Computed values

r2SCAN gives Ba₅N₆Si₂(0 0 1) surface [P2₁2₁2₁] (top layer Ba, then BaN, from the bulk band edges) (remark: The ionisation energy lies outside the usual range, so it may be wrong) an EA of -0.58 eV.